DFT results

Within PBEsol with a finer k-mesh on r2SCAN+rVV10 geometries, a shorted MIM capacitor with Ir(110) electrodes and a tetragonal (P42/nmc) HfO2(100) dielectric (8 cation planes, clamped to the polar-phase lattice, pseudocubic indexing, fourfold axis in-plane along the polar phase's long axis, fcc iridium electrodes lattice-matched to the film, ideally abrupt, monodomain) (remark: not checked against measurements) is found to have an energy relative to the same capacitor with a polar film of 68 meV per formula unit.